Computed values

| Crystal | Symmetry | System | Functional | Remark | Result |
|---|---|---|---|---|---|
| silicon-doped P6₃mc InN with 1.39% substitution on the indium sublattice (4.5×10²⁰ dopant atoms/cm³) | - | periodic array of neutral dopants, at the undoped r2SCAN lattice, no spin-orbit coupling | LAK on r2SCAN geometries | not checked against measurements | rigid-band E$_F$ − E$_{CBM}$ of the pure host at equal electron concentration 1.178 eV; g(E$_F$) of the undoped host in the rigid-band model at equal electron concentration 1e+21 per eV per cm³ |
| aqueous Si–N bond cleavage in SiF$_3$-NHSiF$_3$ (Si3N4 cluster model) by H2O with the assistance of H$_3$PO$_4$ | - | 3 further explicit waters, etchant at 1 mol/L, associative path | LC-ωPBE-D3(BJ)/SMD//B3LYP-D4 | this method missed its lab check; no saddle was found, so a constrained structure stands in for it | activation free energy from the separated reactants to the first transition state (Si–O bond formation) at 25 °C 25.8 kJ mol⁻¹ |
| cubic Y2O3 | Ia-3 | Si on Y's site, on the Y site with 6 O neighbours at a mean 2.28 Å, net spin 1 μB at charge 0 and 0 μB at charge -1, in a metastable form at charge -1 | r2SCAN + one-dimensional multiphonon theory with HSE06 coupling | one charge is never the lowest (negative U); a lower electronic state was found; one charge would lose its carrier to a band; such values missed their lab check badly, and real capture can be far faster | σ$_n$ (direct multiphonon, 300 K, q = 0) 1.7e-18 cm² |
| amorphous Al2O3 on β-Ga2O3(-201) | - | Ga atom (bonded to 1 H at 1.58 Å and 3 O at 1.88 to 1.93 Å; bonded to the added H; 0.2 Å into the β-Ga2O3 from the interface) at interstitial H (charge -1; 1.1 Å into the amorphous Al2O3 from the interface) in a stack | r2SCAN ΔSCF on HSE06 geometries | atoms' shifts narrowly missed their lab check; one small model of the interface; the glass has partly ordered | Ga 2p core-level shift (CLS) referenced to the same atom in the defect-free cell -1.19 eV |